Relaxed structures from a DFT study of Y at the coincidence interface of Mo(110) with TiN(001)

They can include metastable forms and reference structures, such as a clean host or a free molecule. Learned potentials proposed many of the starting structures, and made any amorphous part.

A slab (Mo70N40Ti40Y), relaxed in r2SCAN with the first 32 atoms held:
151
Lattice="8.1857 0 0 1.819 10.29 0 0 0 33.25" pbc="T T F"
N 4.089 0.005 12.863
N 6.086 2.062 12.922
N 3.911 8.238 12.922
N 8.182 0.005 13.041
Ti 6.168 0.064 13.035
Ti 4.034 2.011 12.991
Ti 6.02 4.098 13.034
Ti 3.977 6.202 13.034
Ti 5.963 8.289 12.991
Ti 3.829 10.236 13.035
N 2.019 2.01 13.082
Ti 8.172 2.113 13.133
N 4.009 4.092 13.115
N 8.086 4.113 13.121
Ti 1.993 4.152 13.093
Ti 8.005 6.148 13.093
N 1.911 6.187 13.121
N 5.988 6.208 13.115
Ti 1.825 8.187 13.133
N 7.979 8.29 13.082
Mo 4.084 3.924 15.32
Mo 5.913 6.376 15.32
Mo 2.296 1.404 15.428
Mo 7.701 8.896 15.428
Mo 7.676 1.217 15.636
Mo 5.024 1.285 15.592
Mo 6.889 3.854 15.612
Mo 3.108 6.446 15.612
Mo 4.973 9.015 15.592
Mo 2.321 9.083 15.636
Mo 1.295 3.851 15.683
Mo 8.702 6.449 15.683
Y 3.032 1.054 4.417
N 2.079 0.03 6.339
N 4.011 2.041 6.352
N 8.104 2.084 6.54
N 6.029 4.12 6.52
N 3.954 6.175 6.522
N 8.047 6.177 6.542
N 1.879 8.237 6.506
N 5.981 8.201 6.541
N 7.994 10.275 6.527
N 1.929 4.153 6.569
Ti 8.182 0.005 6.669
Ti 6.096 2.069 6.667
Ti 1.91 2.151 6.696
Ti 3.994 4.136 6.687
Ti 8.062 4.145 6.727
Ti 1.905 6.179 6.725
Ti 6.004 6.17 6.722
Ti 3.913 8.216 6.662
Ti 8.035 8.211 6.716
Ti 6.001 10.209 6.667
Ti 2.067 0.022 8.635
Ti 4.019 2.046 8.646
N 0.008 0.007 8.701
N 4.097 0 8.707
Ti 6.141 0.006 8.726
N 6.083 2.062 8.686
Ti 8.141 2.062 8.738
N 3.993 4.116 8.734
Ti 6.03 4.115 8.741
Ti 3.954 6.175 8.741
Ti 1.875 8.244 8.724
N 3.913 8.241 8.685
Ti 5.956 8.234 8.738
N 8.011 8.234 8.746
N 1.992 2.068 8.76
Ti 1.955 4.121 8.763
N 8.084 4.123 8.757
N 1.907 6.182 8.755
N 6.001 6.173 8.758
Ti 8.046 6.179 8.766
Ti 4.088 0.01 10.832
Ti 6.101 2.059 10.844
Ti 3.894 8.242 10.842
N 2.038 0.005 10.854
N 6.144 0.006 10.875
Ti 8.186 0.006 10.865
Ti 1.99 2.053 10.891
N 4.041 2.066 10.854
N 8.14 2.062 10.91
N 1.95 4.119 10.937
Ti 3.996 4.113 10.912
N 6.044 4.123 10.905
Ti 8.095 4.112 10.884
Ti 1.903 6.187 10.887
N 3.952 6.176 10.902
Ti 6.001 6.182 10.911
N 8.048 6.18 10.939
N 1.86 8.239 10.907
N 5.957 8.236 10.877
Ti 8.014 8.246 10.879
Mo 4.091 0.006 17.677
Mo 3.179 2.601 17.727
Mo 5.88 2.58 17.712
Mo 5 5.151 17.711
Mo 4.12 7.722 17.711
Mo 6.822 7.701 17.727
Mo 1.368 0.046 17.779
Mo 0.461 2.552 17.789
Mo 2.306 5.144 17.767
Mo 7.695 5.157 17.767
Mo 9.539 7.75 17.789
Mo 8.632 10.256 17.778
Mo 2.297 1.282 19.976
Mo 4.997 1.296 19.978
Mo 7.71 1.291 19.986
Mo 1.36 3.858 19.975
Mo 4.105 3.861 19.971
Mo 6.82 3.866 19.972
Mo 3.184 6.436 19.972
Mo 5.899 6.442 19.971
Mo 8.643 6.445 19.975
Mo 2.293 9.012 19.985
Mo 5.006 9.007 19.977
Mo 7.706 9.021 19.977
Mo 1.36 0.013 22.209
Mo 4.093 0.008 22.249
Mo 6.828 0.002 22.209
Mo 0.466 2.58 22.198
Mo 3.179 2.587 22.209
Mo 5.888 2.559 22.21
Mo 7.723 5.141 22.183
Mo 2.282 5.164 22.183
Mo 5.003 5.152 22.194
Mo 4.118 7.746 22.21
Mo 6.827 7.718 22.209
Mo 9.54 7.725 22.198
Mo 2.287 1.275 24.447
Mo 7.697 1.317 24.428
Mo 1.344 3.87 24.417
Mo 4.11 3.859 24.435
Mo 6.83 3.879 24.382
Mo 3.177 6.428 24.381
Mo 5.896 6.447 24.436
Mo 8.664 6.438 24.417
Mo 2.31 8.99 24.427
Mo 7.72 9.032 24.447
Mo 4.997 1.316 24.471
Mo 5.011 8.99 24.472
Mo 3.049 2.583 26.508
Mo 8.616 2.621 26.513
Mo 1.393 7.691 26.513
Mo 6.959 7.73 26.508
Mo 1.171 0.113 26.575
Mo 2.339 5.095 26.557
Mo 7.67 5.218 26.558
Mo 8.837 10.196 26.576
Mo 5.413 4.023 26.749
Mo 4.596 6.292 26.748

A slab (Mo69N40Ti40Y), relaxed in r2SCAN with the first 32 atoms held:
150
Lattice="8.1857 0 0 1.819 10.29 0 0 0 33.25" pbc="T T F"
N 4.089 0.005 12.863
N 6.086 2.062 12.922
N 3.911 8.238 12.922
N 8.182 0.005 13.041
Ti 6.168 0.064 13.035
Ti 4.034 2.011 12.991
Ti 6.02 4.098 13.034
Ti 3.977 6.202 13.034
Ti 5.963 8.289 12.991
Ti 3.829 10.236 13.035
N 2.019 2.01 13.082
Ti 8.172 2.113 13.133
N 4.009 4.092 13.115
N 8.086 4.113 13.121
Ti 1.993 4.152 13.093
Ti 8.005 6.148 13.093
N 1.911 6.187 13.121
N 5.988 6.208 13.115
Ti 1.825 8.187 13.133
N 7.979 8.29 13.082
Mo 4.084 3.924 15.32
Mo 5.913 6.376 15.32
Mo 2.296 1.404 15.428
Mo 7.701 8.896 15.428
Mo 7.676 1.217 15.636
Mo 5.024 1.285 15.592
Mo 6.889 3.854 15.612
Mo 3.108 6.446 15.612
Mo 4.973 9.015 15.592
Mo 2.321 9.083 15.636
Mo 1.295 3.851 15.683
Mo 8.702 6.449 15.683
N 2.042 0.005 6.498
N 6.136 0.005 6.498
N 4.043 2.067 6.506
N 8.138 2.067 6.509
N 1.952 4.123 6.532
N 6.045 4.124 6.524
N 3.952 6.176 6.524
N 8.045 6.177 6.532
N 1.859 8.233 6.509
N 5.954 8.233 6.505
Ti 4.089 0.005 6.669
Ti 8.182 0.005 6.69
Ti 1.997 2.068 6.703
Ti 6.091 2.069 6.685
Ti 3.998 4.125 6.713
Ti 8.091 4.125 6.714
Ti 1.906 6.175 6.714
Ti 5.999 6.175 6.712
Ti 3.906 8.231 6.685
Ti 8 8.232 6.703
Ti 2.038 0.004 8.713
N 4.089 0.005 8.677
Ti 6.14 0.005 8.713
N 8.182 0.005 8.716
N 1.997 2.065 8.735
Ti 4.042 2.066 8.723
N 6.092 2.065 8.701
Ti 8.14 2.064 8.722
Ti 1.952 4.121 8.746
Ti 6.044 4.125 8.739
N 8.091 4.122 8.747
N 1.906 6.178 8.747
Ti 3.953 6.175 8.738
Ti 8.045 6.179 8.746
Ti 1.857 8.236 8.722
N 3.905 8.235 8.701
Ti 5.955 8.234 8.722
N 8.001 8.235 8.735
N 3.998 4.122 8.752
N 6 6.178 8.751
Ti 4.089 0.005 10.83
Ti 6.102 2.06 10.843
Ti 3.895 8.24 10.843
N 2.038 0.005 10.871
N 6.14 0.005 10.871
Ti 8.182 0.005 10.862
Ti 1.989 2.057 10.879
N 4.042 2.064 10.872
N 8.141 2.062 10.904
N 1.951 4.12 10.932
Ti 3.994 4.117 10.909
N 6.047 4.125 10.903
Ti 8.098 4.114 10.885
Ti 1.9 6.187 10.885
N 3.951 6.176 10.903
Ti 6.003 6.183 10.908
N 8.047 6.18 10.932
N 1.856 8.238 10.905
N 5.956 8.236 10.872
Ti 8.008 8.243 10.879
Mo 4.089 0.003 17.674
Mo 3.178 2.603 17.734
Mo 5.88 2.58 17.707
Mo 4.999 5.149 17.711
Mo 4.116 7.716 17.716
Mo 6.82 7.695 17.726
Mo 1.368 0.045 17.771
Mo 0.457 2.551 17.79
Mo 2.3 5.14 17.768
Mo 7.695 5.156 17.769
Mo 9.538 7.746 17.789
Mo 8.631 10.253 17.776
Mo 2.292 1.283 19.969
Mo 5 1.288 19.98
Mo 7.712 1.294 19.976
Mo 1.353 3.867 19.985
Mo 4.101 3.852 19.967
Mo 6.81 3.865 19.98
Mo 3.19 6.427 19.969
Mo 5.902 6.433 19.978
Mo 8.637 6.436 19.977
Mo 2.284 9.003 19.983
Mo 5.001 9.005 19.966
Mo 7.704 9.011 19.974
Mo 1.365 0.006 22.195
Mo 4.097 0.015 22.225
Mo 3.181 2.582 22.197
Mo 5.897 2.562 22.231
Mo 8.636 2.563 22.199
Mo 2.274 5.148 22.2
Mo 4.998 5.15 22.22
Mo 7.708 5.141 22.216
Mo 4.106 7.732 22.197
Mo 6.826 7.723 22.206
Mo 9.542 7.711 22.186
Mo 8.64 10.28 22.204
Mo 2.292 1.281 24.426
Mo 5.005 1.28 24.432
Mo 7.73 1.308 24.424
Mo 4.116 3.839 24.448
Mo 1.357 3.859 24.391
Mo 3.155 6.42 24.406
Mo 2.29 9.001 24.37
Mo 5.021 8.998 24.441
Mo 7.732 9.036 24.418
Mo 6.821 3.84 24.457
Mo 5.884 6.444 24.463
Mo 8.59 6.448 24.465
Mo 7.775 5.091 26.502
Mo 5.038 5.196 26.51
Mo 3.891 7.672 26.497
Mo 1.341 0.01 26.553
Mo 0.535 2.556 26.556
Mo 2.973 2.717 26.586
Mo 2.295 5.067 26.576
Mo 1.392 7.753 26.565
Mo 8.939 10.188 26.566
Y 6.65 7.991 27.127
